Simulation summary

An O atom (bonded to C, and to W of the surface) of intact adsorbed CO on bare W(110) (coverage 0.88 per nm²) was studied in r²SCAN on r²SCAN+rVV10 geometries, where its Bader charge of O (ground state) equals -1.17 e, its Bader charge of O (with the core hole, counting its charge) equals -0.77 e and its adsorbate's gain of Bader electrons with the core hole (which overstates the charge transfer) equals 0.86.
The reaction iPrOH → OiPr* + H* (by O-H scission, with the H going to the surface's N; iPrOH = isopropanol) on bare TiN(100) surface (1.16 nm² supercell) was studied in optB88-vdW//r²SCAN+rVV10 (remark: r2SCAN+rVV10 missed its lab check on barriers), where its transition-state energy (relative to the separated reactants) equals -0.51 eV.
Within ωB97M-V//ωB97X-D3(BJ), ion-pair production in the gas phase (e + GeF2(NH2) → GeF(NH2)⁺ + F⁻ + e) (remark: not checked against measurements) is found to have a thermochemical threshold energy at 0 K of 9.34 eV.
Within DFT (r2SCAN), a Ga atom (bonded to 5 O; 3.73 Å from the defect) at an O vacancy (charge +2; the missing O was bonded to 3 In and 1 Zn; nearest metals In at 2.1 Å, Zn at 2.2 Å, In at 2.4 Å, In at 2.9 Å and Ga at 3.0 Å) in amorphous InGaZnO4 (remark: not checked against measurements; a learned potential made the glass; without the cell's charged background, about 0.2 eV higher per unit of positive charge; with the core hole its sign may differ) is found to have an initial-state Ga 1s binding-energy shift (relative to its element's mean in the defect-free film) of 0.19 eV and an initial-state Ga 1s binding-energy shift (relative to the same atom without the defect) of 0.07 eV.
SiHMe3 adsorbed on bare α-quartz SiO2(0001), closed by siloxane bridges (coverage 0.70 per nm², intact) was studied in HSE06-D3//r²SCAN+rVV10 (remark: not checked against measurements), where its adsorption energy (negative if bound) equals -0.40 eV.
gas-phase negative ion formation via e⁻ + ZrCl(NH2)3 → Zr(NH2)3 + Cl⁻ was studied in r²SCAN-D4//ωB97X-D3(BJ) (remark: not checked against measurements), where its thermochemical threshold energy at 0 K equals 1.64 eV.
Within r²SCAN+rVV10, one magnesium atom on an unsupported 1T-phase HfS2 monolayer with one sulfur vacancy on the upper side (remark: not checked against measurements; may not be converged; assumes that the spin changes freely) is found to have a barrier to pass through the sheet from where it lands (from above) of 3.22 eV and a barrier to pass through the sheet from where it lands (from below) of 2.39 eV.
A H interstitial neighboring a B substitutional in cubic diamond (C) (charge 0, C1 but nearly Cs symmetry, atom: the defect's H, with 1 C and 1 B as neighbours) was studied in DFT (r2SCAN), where its on-site force constant (stiffest axis, with all other atoms held) equals 27.5 eV/Å², its on-site force constant (middle axis, with all other atoms held) equals 15.5 eV/Å², its on-site force constant (softest axis, with all other atoms held) equals 1.71 eV/Å² and its harmonic zero-point energy with H less that with D equals 95 meV.
A Ga atom (bonded to 6 O at 1.92 to 2.32 Å) in amorphous oxide of In and Ga in the atomic ratio 1:5 (pristine, quenched model 2) was studied in DFT (r2SCAN) (remark: such values missed their lab check; a learned potential made the glass), where its quadrupole coupling C_Q of ⁷¹Ga equals -9.5 MHz and its field-gradient asymmetry η equals 0.69.
the gas-phase dissociation As(SiH3)⁺ (rearranged) → As⁺ + SiH3 was studied in ωB97M-V//ωB97X-D3(BJ) (remark: not checked against measurements; an atom's spin-orbit lowering may be too small), where its dissociation energy at 0 K equals 3.87 eV.
Substitutional Hf on the Al site in α-Al2O3 (space group R-3c, rhombohedral) (total magnetic moment 0 μB for q = +1 and 1 μB for q = 0) was studied in DD-r²SCAN (remark: such values missed their lab check), where its relaxation energy (charge +1, from the geometry of charge 0) equals 1.16 eV, its Huang Rhys factor (charge +1, from the geometry of charge 0) equals 15, its effective phonon energy (charge +1, along the +1/0 configuration coordinate) equals 70 meV, its relaxation energy (charge 0, from the geometry of charge +1) equals 1.17 eV, its Huang Rhys factor (charge 0, from the geometry of charge +1) equals 15 and its effective phonon energy (charge 0, along the +1/0 configuration coordinate) equals 70 meV.
Within scalar-relativistic CCSD(T), a pair of neutral N and O atoms in vacuum (head-on approach along the lowest potential curve found, at the stated c.m. energy) (remark: not checked against measurements) is found to have a distance of closest approach (at 1000 eV) of 0.2326 Å and a distance of closest approach (at 3000 eV) of 0.1281 Å.
In on Hf's site next to a vacancy of O in monoclinic HfO2 (space group P21/c) (charge -2, spin 1/2, on the O site with 3 Hf at a mean 2.08 Å, about C1 symmetry, nucleus: In with 3 O at 2.17 to 2.36 Å, part of the defect, 3.06 Å from the atom with the most spin) was studied in r²SCAN on HSE06 geometries (remark: the isotropic part lacks core polarization), where its isotropic ¹¹⁵In hyperfine coupling a equals -249 MHz and its axial ¹¹⁵In hyperfine coupling b (A∥ = a + 2b) equals 17.4 MHz.
Within DFT (r2SCAN), vacant O site in amorphous In–Ga–Zn oxide (In:Ga:Zn = 2:3:1) (mean over O sites with In2Ga1Zn1 coordination) (remark: a learned potential made the glass; not checked against measurements) is found to have an energy relative to the average O site (charge +2) of -0.21 eV.
the gas-phase reaction SiCl(CH3)3 + B(OH)(OSiH3)2 → Si(CH3)3(OB(OSiH3)2) + HCl (second reactant: a molecular model of boron's hydroxyl; surface modeled: silica) was studied in ωB97X-D3(BJ), where its activation entropy at 298 K and 1 bar (from separated reactants, singlet path) equals -169.7 J/(mol K) and its zero-point contribution to the activation enthalpy (from separated reactants, singlet path) equals 2.7 kJ/mol.
Within DFT (r2SCAN), substitutional N on the O site in bixbyite In2O3 (space group Ia-3, cubic) (charge -1, C1 symmetry, local vibrational mode: the only one, mainly a stretch of In-N) (remark: its lab check passed, but had no case like this) is found to have a harmonic wavenumber of 702 cm-1 and a harmonic wavenumber (¹⁵N in place of ¹⁴N at the defect's N) of 682 cm-1.